Simulation summary

Compound; Symmetry; System; Method; Remark; Result
a-Si3N4 slab terminated by NH2 (4.3 nm⁻²) and NH (4.3 nm⁻²); -; "reaction [C2H3O2]* + MoO2Cl2 → Cl* + [C2H3O2]MoO2Cl at a full inhibitor layer of acetic acid (bound by AcOH + NH2* → C2H3O2* + NH3; 4.3 per nm²), less one molecule per cell,, 1.16 nm² supercell, gas pressure 10 Pa"; transition-state theory on HSE06-D3(BJ)//r2SCAN+rVV10; "not checked against measurements; from a constrained structure, not a true saddle; its edge-sharing tetrahedra may be unusually reactive; one patch of a glass that a learned potential made; the slab has a lower form; with estimated vibrations"; "log₁₀ of the net reaction rate per surface site (s⁻¹) at 250 °C, side reactions ignored -5.8; log₁₀ of the net reaction rate per surface site (s⁻¹) at 400 °C, side reactions ignored -4.4; log₁₀ of the net reaction rate per surface site (s⁻¹) at 550 °C, side reactions ignored -3.6"
bare NiAl(110); -; "surface Ni atom (bonded to 6 Al and 3 Ni, and to P of the adsorbate; 0.2 Å below the adsorbate-free surface's top heavy atom; one of 2 alike) beside reacted PCl3 (split into P (on Al and Ni) and 3 × Cl (on Al and Ni)), coverage 1.08 per nm²"; r2SCAN+rVV10; other products may be lower; "length of the shortest nickel–aluminum bond 2.38 Å; longest Ni–Al bond length 2.56 Å; d_min(Ni–Ni) 2.75 Å; largest bonded Ni–Ni distance 2.81 Å; surface–adsorbate Ni–P bond length 2.23 Å"
h-BN; P63/mmc; interstitial H next to interstitial H, at the measured lattice, charge 0, atom: N with 3 B at 1.45 Å, 2.4 Å from the defect; r2SCAN ΔSCF; such values missed their lab check; "N 1s XPS chemical shift relative to the defect-free host -0.05 eV; N 1s initial-state CLS vs. defect-free bulk -0.03 eV; final-state term of the N 1s CLS (referenced to the defect-free bulk) -0.02 eV"
reaction Rh(cod)(Cp)* → Rh(cod)* + (Cp)* on Rh(111) precovered with 5.1 O per nm²; -; 1.57 nm² cell, cod: 1,5-cyclooctadiene; RPBE//rev-vdW-DF2; "the clean surface's value is doubtful; the saddle is mainly another motion than the bond's breaking"; transition-state energy relative to that on the clean surface, both referenced to the gas phase 0.16 eV
vapor-phase conversion of Ni(CO)3 and N2O to NiO(CO)3 and N2 via oxygen transfer; -; -; PW6B95-D3(BJ)//ωB97X-D3(BJ); "the same calculation in ωB97M-V missed its lab check on activation energies; a far lower saddle may exist"; enthalpy barrier at 298 K with respect to the free reactants on the triplet potential energy surface 191.4 kJ/mol
Si(100)-(2×1):F with F–Si–Si–F dimers; -; "C atom (in C7H5CoO2; bonded to O and Co) of reacted CoCp(CO)2 (inserted into a surface Si-Si bond), adsorbed at an areal density of 0.85/nm²"; r2SCAN ΔSCF on r2SCAN+rVV10 geometries; "not checked against measurements; other products may be lower"; initial-state part of the C 1s shift (relative to C bonded to O and Co in gaseous CoCp(CO)2) 1.07 eV
surface monovacancy on fcc Cu(331); -; unreconstructed; DFT-r2SCAN; not checked against measurements; "attempt frequency ν0 (Vineyard) across [-110] 290 THz; TS imaginary frequency, magnitude, across [-110] 1.9 THz"
the gas-phase ion-pair formation e⁻ + GaFCl2 → GaFCl⁺ + Cl⁻ + e⁻; -; -; CCSD(T)//ωB97X-D3(BJ); not checked against measurements; Eth (thermochemical, 0 K) 9.26 eV
B-Ta2O5; C2/c; Ce on Ta's site, with the pure elements as reservoirs; r2SCAN with HSE06 band edges; not checked against measurements; "defect formation energy E^f for a mid-gap Fermi level 0.69 eV; favored charge state for the Fermi level at the gap center -1 e"
hydroxylated h-La2O3(0001) (10.0 OH nm⁻²); -; "band of the bend of OH bonded to two La (mixed with the bend of OH bonded to three La; the lower in wavenumber of 2 such; one mode per cell), computational cell 1.2 nm² in area"; r2SCAN+rVV10; "such values missed their lab check in r2SCAN+rVV10; one of several forms of this termination"; "harmonic vibrational wavenumber ν̃ 456 cm⁻¹; harmonic wavenumber after deuteration (H → D) 360 cm⁻¹"
amorphous SiO2 with 4.1 OH per nm²; -; "etch step (*O)Si(OH)3 + H2O(g) + H2O(g) → *OH + H2O(g) + Si(OH)4(g) (H2O breaking the last Si-O back bond, with a second H2O as the proton's relay; once the site has reacted with 2 H2O), at the Si that starts bonded to O at 1.61, O at 1.61, O at 1.63 and O at 1.65 Å, whose 1.63 Å bond breaks, 1.45 nm² cell"; r2SCAN+rVV10; "one patch of a glass that a learned potential made; one site of one small amorphous model; the surface is metastable, as it has a lower form; charges from the smooth valence density"; Bader charge of the reacting Si atom at the transition state 3.22 e
gas-phase dissociation Si(OMe)3(OCH2CF3)⁺ → Si(OMe)3⁺ + OCH2CF3; -; -; ωB97M-V//ωB97X-D3(BJ); not checked against measurements; dissociation energy D_0 1.68 eV
a 3-atom Al cluster on bare monoclinic HfO2(-111); -; lowest form found, unreacted with the surface; rev-vdW-DF2; "the same calculation in r2SCAN+rVV10 missed its lab check; rests on an intact structure that is metastable against reacting with the surface"; "energy gain per atom on clustering of isolated adatoms (positive if clustering is favorable) 0.30 eV; adatom detachment energy (one atom, final state an isolated adatom) 0.72 eV"
amorphous InGaZnO4; -; "Zn atom (neighbours O at 1.96, 1.96 and 1.99 Å; H at 1.60 Å; nearest metal Ga at 2.91 Å; 1.6 Å from the defect) at an O vacancy holding two H (charge 0; as two H on metals; the missing O was bonded to 3 In and 1 Zn; nearest metals Zn at 1.9 Å, In at 2.2 Å, In at 2.2 Å, In at 2.3 Å and Zn at 3.0 Å)"; LAK ΔSCF on r2SCAN geometries; "not checked against measurements; a learned potential made the glass"; ΔEB(Zn 2p) with respect to the pristine-film Zn average 0.40 eV
the reaction Al(C2H5)* → Al* + C2H5* on Al/Sc-terminated Al3Sc(111); -; -; optB88-vdW//rev-vdW-DF2; the same calculation in rev-vdW-DF2 missed its lab check; Ea from the adsorbed reactant 1.14 eV
SiBrCl(a) → SiBr(a) + Cl(a) on the Si-terminated (10-12) face of NbSi2; -; -; rev-vdW-DF2; -; "Cl–Si distance in the transition state, breaking bond 2.49 Å; rigid-slab imaginary frequency at the first-order saddle point, given as a positive number 111 cm⁻¹; net atomic Bader charges summed over the adsorbate in the transition state -0.50 e; zero-point energy contribution to the forward activation barrier -0.01 eV"
wurtzite Al0.67Sc0.33N doped with 2.08% In on the cation sites; -; zero pressure, single Al31Sc16InN48 SQS realization, uniform (no nucleation or domain walls) switching through the layered hexagonal structure; DFT-r2SCAN; not checked against measurements; "ferroelectric switching barrier 95.1 meV per formula unit; relative energy of the reversed state (initial state = 0, dopants not redistributed) 5.2 meV per formula unit; spontaneous polarization Ps (half the switched charge along c) 111.5 μC/cm²"
gas-phase reaction GeMe3(SMe) → GeMe3 + SMe; -; -; r2SCAN-D4//PBE0-D3(BJ); not checked against measurements; bond dissociation energy at 298 K (as an enthalpy) 313.6 kJ/mol
Ruddlesden-Popper Ba3Ti2O7; -; (001) film at -2% biaxial strain, space group I4/mmm; r2SCAN+rVV10; not checked against measurements; computed band gap 2.38 eV
SiHI2(a) → SiHI(a) + I(a) on the Si-terminated (111) face of CoSi2; -; -; rev-vdW-DF2; this method missed its lab check; Ea from the adsorbed reactant 0.01 eV
clean Mo(110) vs. amorphous TiO2 with 4.1 OH/nm²; -; "initial uptake of MoO2Cl2 after the inhibitor (dimethylamino)trimethylsilane (100 Pa; a full layer wherever it stays), 10 Pa precursor partial pressure"; transition-state theory on optB88-vdW//r2SCAN+rVV10 (no better than guessing on published processes); "r2SCAN+rVV10 missed its lab check on sticking probabilities; first steps on ideal surfaces, not a film's selectivity; one patch of a glass that a learned potential made; the limits are for a further step that takes 1 s or no time; this approach missed its lab check on selectivity; uptake on Mo(110) may be too high; uptake on TiO2 may be too low"; "lower bound on the orders of magnitude by which uptake is faster on Mo(110) than on TiO2 at 400 °C 10.8; lower bound on the orders of magnitude by which uptake is faster on Mo(110) than on TiO2 at 550 °C 9.6; maximum log10 ratio of uptake rates, Mo(110) over TiO2, at 400 °C (upper bound) 13.9; maximum log10 ratio of uptake rates, Mo(110) over TiO2, at 550 °C (upper bound) 14.6"
removal of CO from gaseous MnCl(CO) to leave MnCl; -; -; r2SCAN-D4//ωB97X-D3(BJ); not checked against measurements; dissociation energy at 0 K 0.96 eV
unpassivated Ru(0001) surface; -; reaction Si2H6 → SiH3* + SiH3* (dissociative adsorption), slab model with a 1.01 nm² lateral cell; rev-vdW-DF2//r2SCAN+rVV10; "not checked against measurements; other bonds change too"; energy of reaction, from isolated reactants to product -5.17 eV
tetragonal P42/nmc ZrO2 with Ca substituting 6.25% of the cation sites and charge-compensating vacancies on 3.12% of the O sites; -; zero stress, one Zr30Ca2O62 special quasirandom structure (SQS); r2SCAN+rVV10; not checked against measurements; "shortest edge length of the pseudo-cubic unit cell 5.107 Å; intermediate-length cell edge in the pseudocubic setting 5.112 Å; longest pseudocubic lattice constant 5.171 Å"
clean (110) facet of W; -; "reaction HfCp(NMe2)3 → C11H22HfN3* + H* (by C-H scission; HfCp(NMe2)3 = (cyclopentadienyl)tris(dimethylamido)hafnium) at a full inhibitor layer of aniline (bound by aniline → C6H6N* + ½ H2; 2.0 per nm²), 1.48 nm² of surface per supercell"; r2SCAN+rVV10; -; "Bader charge of the reacting W atom at the transition state 0.23 e; Bader charge of the reacting C atom at the transition state -0.33 e; Bader charge of the reacting H atom at the transition state -0.10 e"
gas-phase oxidative addition Rh(EtCp)(CO) + NH3 → RhH(EtCp)(NH2)(CO); -; -; transition-state theory with Eckart tunneling on ωB97M-V//ωB97X-D3(BJ); "this method missed its lab check on rates; may be far slower at low pressure; the pair may be trapped as a complex"; "high-pressure-limit log₁₀(reaction efficiency per collision) at 100 °C -5.9; high-pressure-limit log₁₀(reaction efficiency per collision) at 200 °C -5.8; high-pressure-limit log₁₀(reaction efficiency per collision) at 300 °C -5.6; high-pressure-limit log₁₀(reaction efficiency per collision) at 400 °C -5.5"
an O vacancy in amorphous Ga-Zn oxide (Ga:Zn = 1:5); -; 150-atom sample no. 4, Fermi level at the conduction band minimum, against ½O2; DFT-HSE06; "a learned potential made the glass; not checked against measurements"; combined formation (lowest) and long-range migration energy, E_f + Eb, in the +2 charge state 4.58 eV
wurtzite GaN with Y on 33.3% of the cation sites; -; (0001) film at +3% biaxial strain, one quasi-random Ga32Y16N48 cell, uniform polarization reversal through the layered hexagonal structure; HSE06 on r2SCAN+rVV10 geometries; not checked against measurements; ferroelectric switching barrier 225.8 meV per formula unit
adsorbed SiH2Br2 on Mo(321); -; -; rev-vdW-DF2; some starts fell apart, so it may be short-lived; "d(Br_ads–Mo_surf), shortest 2.75 Å; max. Br-Si bond length (adsorbate) 2.29 Å; max. Si-H bond length (adsorbate) 1.50 Å"
gaseous Ta(NtBu)F⁺; -; doublet, cation of: (tert-butylimido)fluorotantalum; ωB97X-D3(BJ); -; "Hirshfeld charge q(Ta) 1.10 e; Hirshfeld charge of the tert-butylimido group 0.05 e; Hirshfeld charge q(F) -0.15 e; Hirshfeld spin density on Ta 1.02; integrated Hirshfeld spin density on the tert-butylimido ligand -0.03; Hirshfeld spin density on F 0.01"
gas-phase silylation reaction Pt(CH3)2(CO)2 + SiH4 → Pt(SiH3)(CH3)(CO)2 + CH4; -; -; ωB97M-V//ωB97X-D3(BJ); not checked against measurements; TS enthalpy at 298 K relative to separated reactants (singlet pathway, step 1 of 2) 91.4 kJ/mol
MoC; P-6m2; Co migration by the vacancy mechanism, on Mo's site, paired with a vacancy of Mo; DFT-r2SCAN; "not checked against measurements; activation energies built on it missed their lab check"; "Em in the (001) plane 2.67 eV; upper bound on the migration barrier for three-dimensional diffusion 3.24 eV; peak energy of the highest impurity–vacancy exchange step, measured from the most strongly bound impurity–vacancy pair 1.77 eV"